crystal	space group	case	theory	remark	result
ordered Mg0.25Zn0.75O	Cm, monoclinic	under biaxial strain of +2.4% in the (100) plane, other dimensions fixed	DFT (LDA)	doubtful: it includes the strain energy of another functional's geometry	E(ε) − E(0) 27.92 meV per atom
Ba3Ti2ZrO9	Cmmm, orthorhombic	-1.6% biaxial strain parallel to (001)	DFT (PBE)	-	E(ε) − E(0) 7.666 meV per atom; mean in-plane stress (negative in compression) -5.555 GPa